Calculated properties

Calculations on H at the coincidence interface of Mo(110) with TiN(001) (one solute atom per 0.84 nm², matched at 12:10 surface cells, rotated by 26.2°, TiN strained by -1.9% and -4.1%) with PBEsol (remark: the same calculation in r2SCAN missed its lab check; an idealized interface, with no sites tried inside the TiN; the fracture surfaces are metastable) yield a Rice-Wang change in the work of separation per solute atom (negative if embrittling) (solute on the TiN fracture surface) of 0.88 eV.

Calculations on the reaction O-H* + MoCl5 → O-MoCl4* + HCl at a full inhibitor layer of acetylacetone (enol) (bound by Hacac + OH* → C5H7O2* + H2O; 3.3 per nm²), less one molecule per cell, on amorphous HfO2 with 6.7×10¹⁴ OH/cm² (supercell area 1.19 nm², p_gas = 10 Pa) with transition-state theory on rev-vdW-DF2//r²SCAN+rVV10 (remark: not checked against measurements; one patch of a glass that a learned potential made; with estimated vibrations) yield a log10 of the net rate per site in s⁻¹, ignoring competing reactions (250 °C) of -1.3, a log10 of the net rate per site in s⁻¹, ignoring competing reactions (400 °C) of -1.2 and a log10 of the net rate per site in s⁻¹, ignoring competing reactions (550 °C) of -1.1.

Calculations on scission of surface-bound Ti(NH)I3 into surface-bound TiI3 and NH on the N/Ti termination of TiN(100) with RPBE//rev-vdW-DF2 yield an activation barrier from the adsorbed reactant of 2.54 eV.

With rev-vdW-DF2, we obtain for the reaction CH3CH2OH* + Cl* → CH3CH2O* + HCl* on Rh(111) (remark: not checked against measurements) a reaction energy (each species adsorbed separately) of 1.28 eV.

With rev-vdW-DF2, we obtain for *WCl2 → *WCl + *Cl on t-WSi2(112) (tetragonal phase, Si-terminated) (remark: this method missed its lab check) an activation barrier from the adsorbed reactant of 0.02 eV.

Calculations on an isolated neutral S–Bi atom pair (lowest-energy electronic solution found) with scalar-relativistic r²SCAN yield a highest occupied orbital energy (0.3 Å apart) of -2.62 eV, a highest occupied orbital energy (0.35 Å apart) of -2.57 eV, a highest occupied orbital energy (0.4 Å apart) of -2.14 eV, a highest occupied orbital energy (0.45 Å apart) of -2.84 eV, a highest occupied orbital energy (0.5 Å apart) of -2.39 eV and a highest occupied orbital energy (0.6 Å apart) of -3.51 eV.

With LAK on r²SCAN geometries, we obtain for a Zn atom (bonded to 4 O at 1.92 to 2.12 Å) in amorphous indium zinc oxide with an atomic In:Zn ratio of 1:1 (no defects, quench #2) (remark: such values missed their lab check; a learned potential made the glass) a quadrupole coupling C_Q of ⁶⁷Zn of 21.6 MHz.

Calculations on Ag impurity in ditungsten carbide (W2C) in P-31m, No. 162 (rich conditions defined by equilibrium with the elemental solids or by vacancy formation energies falling to zero, other intermetallic or compound phases disregarded) with PBEsol on r²SCAN geometries (remark: not checked against measurements) yield an equilibrium activation energy of diffusion as an interstitial, from its most stable site (W-rich) of 5.02 eV and an equilibrium activation energy of diffusion as an interstitial, from its most stable site (C-rich) of 5.13 eV.

Calculations on interstitial Cu in Cu3Al in Pmmn (with the a axis shorter than b) with RPBE (remark: the same calculation in r2SCAN missed its lab check on diffusion in compounds) yield a migration barrier (along a) of 0.06 eV, an activation energy of diffusion, formation plus migration (along a, stoichiometric crystal at 300 °C) of 2.91 eV, a migration barrier (along b) of 0.04 eV, an activation energy of diffusion, formation plus migration (along b, stoichiometric crystal at 300 °C) of 2.88 eV, a migration barrier (along c) of 0.15 eV and an activation energy of diffusion, formation plus migration (along c, stoichiometric crystal at 300 °C) of 2.99 eV.

Calculations on the gas-phase dissociative ionization e⁻ + Mg(OH)(OMe) → Mg(OMe)⁺ + OH + 2 e⁻ with r²SCAN-D4//ωB97X-D3(BJ) (remark: not checked against measurements) yield a thermochemical threshold energy at 0 K of 11.88 eV.

With binary-encounter-Bethe (BEB) theory on Hartree-Fock orbitals with an ωB97M-V threshold, we obtain for gaseous AcOnBu (name: butyl acetate) (remark: not checked against measurements) an electron-impact ionization rate coefficient (Maxwellian electrons, kT = 2 eV) of 1.7e-16 m³/s, an electron-impact ionization rate coefficient (Maxwellian electrons, kT = 3 eV) of 1.8e-15 m³/s, an electron-impact ionization rate coefficient (Maxwellian electrons, kT = 5 eV) of 1.5e-14 m³/s and an electron-impact ionization rate coefficient (Maxwellian electrons, kT = 10 eV) of 9.7e-14 m³/s.

With ωB97M-V//ωB97X-D3(BJ), we obtain for the gas-phase dissociative ionization e⁻ + WCl5(SMe2) → WCl5⁺ + Me2S + 2 e⁻ (remark: not checked against measurements) a thermochemical threshold energy at 0 K of 9.79 eV.

Calculations on the gas-phase reaction [Zr(SiH3)4]2 → 2 Zr(SiH3)4 with a collision-limit estimate on CCSD(T)//PBE0-D3(BJ) (remark: not checked against measurements; a species has a lower, rearranged form) yield a log10 of an upper bound on the high-pressure rate constant in s⁻¹ (200 °C) of -24.0, a log10 of an upper bound on the high-pressure rate constant in s⁻¹ (300 °C) of -15.5 and a log10 of an upper bound on the high-pressure rate constant in s⁻¹ (400 °C) of -9.6.

With vdW-DF2, we obtain for Ru(EtCp)2 adsorbed on bare Ta(110) (undissociated, 0.81 molecules/nm²) (remark: partly dissociated, with a bond stretched by over 18%; at best metastable, as a reacted form is lower in r2SCAN+rVV10) a shortest bond from adsorbate Ru to surface Ta of 2.49 Å.

Calculations on 1/2[1-10](111) slip in zinc selenide (ZnSe) in F-43m, No. 216 (shuffle set, 2% biaxial tensile strain in the slip plane) with PBEsol on r²SCAN geometries (remark: not checked against measurements) yield a unstable stacking fault energy (relaxed only along the normal) of 839 mJ/m².

Calculations on an F atom (bonded to Mo; 2.1 Å above the adsorbate-free surface's top heavy atom) of intact adsorbed MoF6 on bare cubic TaN(100), distorted (coverage 0.65 per nm²) with r²SCAN on r²SCAN+rVV10 geometries (remark: the thin slab distorts; the surface is metastable, as it has a lower form; at best metastable, as a reacted form is lower) yield a Bader charge of F (ground state) of -0.62 e, a Bader charge of F (with the core hole, counting its charge) of 0.00 e and an adsorbate's gain of Bader electrons with the core hole (which overstates the charge transfer) of 0.65.

With LDA, we obtain for an antiparallel bilayer of ZrSe2 in AbC AcB stacking (under a vertical pressure of 1 GPa, sites lettered from the bottom, anions in capitals) (remark: not checked against measurements; rough, as the gap is nearly or fully closed) an interlayer spacing between the facing atomic planes of 2.818 Å, an electrostatic potential step (vacuum above minus below) of 129.6 mV, an interlayer shear mode of rigid layers of 16.2 cm-1, an interlayer breathing mode of rigid layers of 41.9 cm-1 and a mean electrostatic potential at the upper layer's atoms minus the lower's of 105.8 mV.

Calculations on the aqueous cleavage of the Si-O bond of SiF3-OH by OH⁻ (3 further explicit waters, etchant at 1 mol/L, an alternative to the lowest path found, associative path) with DLPNO-CCSD(T)/CBS//B3LYP-D4 plus ωB97M-V/SMD solvation (remark: this method missed its lab check) yield a Gibbs energy barrier at 25 °C (largest rise from the reactants or any minimum reached first) of 80.3 kJ/mol.

Calculations on an O atom (neighbours Ga at 1.85 Å (which has 4 O), Zn at 2.03 Å (4 O), Zn at 2.07 Å (4 O), Zn at 2.09 Å (4 O)) in InGaZnO4 (amorphous, quench rate = 3 K/ps) (non-defective cell, melt-quench realization 4, spectrum broadened by 1 eV, photon energies calibrated using the experimental ZnO peak) with r²SCAN with half a core hole (remark: such values missed their lab check; a learned potential made the glass) yield an onset of the O K-edge absorption (where the cross-section reaches 0.25 Mb) of 532.59 eV, a centroid of the O K-edge absorption (over 528 to 548 eV) of 538.78 eV, a peak energy of the O K-edge absorption (1st of 2 peaks) of 536.1 eV and a peak energy of the O K-edge absorption (2nd of 2 peaks) of 538.4 eV.

With TASK on r²SCAN geometries, we obtain for R3m InGaZnO4 with 25% of the In atoms replaced by Hf (3.1×10²¹ cm⁻³) (gallium and zinc occupying different crystal layers, neutral dopant superlattice, r2SCAN cell parameters of the undoped host, SOC excluded) (remark: the same calculation in HSE06 missed its lab check) an optical effective mass along c (undoped host with as many electrons in rigid bands) of 1.07 m_e and an optical effective mass perpendicular to c (undoped host with as many electrons in rigid bands) of 0.549 m_e.

With PBEsol on HSE06 geometries, we obtain for a nearest-neighbor V_Zn–V_O pair in zinc oxide (ZnO) (charge +2, spin 1, about Cs symmetry, nucleus: O with 3 Zn at 2.00 to 2.01 Å, with the most spin, mean of 2 alike) an isotropic ¹⁷O hyperfine coupling a of -8.48 MHz, an axial ¹⁷O hyperfine coupling b (A∥ = a + 2b) of -27.7 MHz, a quadrupole coupling eQVzz/h of ¹⁷O of -2.86 MHz and a net spin on the atom (in its Voronoi cell) of 0.416 electrons.

Calculations on gaseous Fe(EtCp)2 with ωB97M-V//PBE0-D3(BJ) yield a ground-state spin multiplicity of 1.

With ωB97M-V//PBE0-D3(BJ) in PySCF, we obtain for the gas-phase reaction BiH2(NHtBu) → BiH2(NH2) + Me2C=CH2 (remark: not checked against measurements) an activation enthalpy at 298 K (one step) of 262.3 kJ/mol.

Calculations on Al-substituted rutile TiO2 with interstitial hydrogen (8-f.u. supercell, 1 Al_Ti, 1 H_i) (most stable ordering in the search, (001) layer under 0% equibiaxial strain, P1 phase, a ≤ b along the ideal rutile axes, evaluated for one domain at constant strain and 0 K) with LDA (remark: the same calculation in r2SCAN+rVV10 missed its lab check; undoped rutile TiO2 comes out much too soft) yield a lowest principal static permittivity of 73.0, a middle principal static permittivity of 122 and a highest principal static permittivity of 159.

With r²SCAN+rVV10, we obtain for AlN with dual cation substitution by Zn (4.17%) and Si (4.17%) in the layered-hexagonal (h-BN-type) phase, layers held planar (zero external stress, random alloy modelled by one Al44Zn2Si2N48 SQS) an effective coordination number of N of 4.6 and a mean bond length of N of 1.940 Å.

Calculations on the O atom (of those within 4 Å) whose 1s level changes most at an O vacancy (charge +2) in amorphous indium gallium zinc oxide with an atomic ratio of In:Ga:Zn = 1:2:1 with LAK with a full core hole on r²SCAN geometries (remark: such values missed their lab check; a learned potential made the glass; some sites include a lasting rearrangement of the glass) yield a shift of the centroid of the O K-edge absorption (relative to the same atom without the defect, mean over 16 sites) of -0.08 eV, a shift of the centroid of the O K-edge absorption (relative to the same atom without the defect, lowest of 16 sites) of -0.61 eV, a shift of the centroid of the O K-edge absorption (relative to the same atom without the defect, highest of 16 sites) of 0.82 eV and a scatter (1σ) of the shift of the centroid of the O K-edge absorption (over 16 sites) of 0.34 eV.

With r²SCAN+rVV10, we obtain for polar Pca2₁ orthorhombic ZrO2 (single-domain (101) epitaxial film at -2% in-plane biaxial strain, 1 ∥ long axis, 3 ∥ polarization defined relative to the fluorite phase) a clamped-ion piezoelectric constant e33 of 0.66 C/m², an internal-strain part of the piezoelectric constant e33 of -2.68 C/m² and a clamped-ion elastic constant C33 of 434 GPa.

Calculations on the reaction Al(CH3)BrCl* → AlBrCl* + CH3* on Al/Sc-terminated Al3Sc(111) with rev-vdW-DF2 (remark: this method missed its lab check) yield an activation barrier from the adsorbed reactant of 0.89 eV and an energy of the transition state relative to the gas-phase reactant of -0.97 eV.

With r²SCAN+rVV10, we obtain for the reaction [C5H7O2]* + Mo(CO)6 → [C5H7O2]Mo(CO)5* + CO at a full inhibitor layer of acetylacetone (enol) (bound by Hacac → C5H7O2* + ½ H2; 2.7 per nm²) on W(110) (clean surface) (A = 1.48 nm² per cell) a reacting Mo-O distance at the transition state of 2.66 Å and a reacting Mo-C distance at the transition state of 2.82 Å.

Calculations on H_O in an amorphous-SiO2 stack between TiN(001) electrodes carrying 1.7×10¹⁴ additional O per cm² (2.0 Å from the outermost atomic plane of the electrode at interface 1, coordinated by 2 Si and 1 Ti, 8.6×10¹³ cm⁻²) with LAK (remark: one site in one model) yield a number of Bader electrons that the electrode gains from the defect of -0.48 and a Bader charge of the H atom of -0.75 e.

Calculations on an isolated Co adatom on Cu(100) under 1.5% biaxial compressive strain with transition-state theory on PBEsol with r²SCAN+rVV10's prefactor (remark: not checked against measurements; the prefactor is assumed, and may be tenfold off) yield a rate per path of exchange with a surface atom (25 °C) of 3.8e-05 s⁻¹, a rate per path of exchange with a surface atom (100 °C) of 0.099 s⁻¹, a rate per path of exchange with a surface atom (250 °C) of 770 s⁻¹ and a rate per path of exchange with a surface atom (400 °C) of 110000 s⁻¹.

With optB88-vdW//rev-vdW-DF2, we obtain for the reaction N(CH3)3* → CH3N(CH2)CH3* + H* on Al-terminated RuAl(100) (remark: not checked against measurements) a reaction energy (each species adsorbed separately) of -0.16 eV.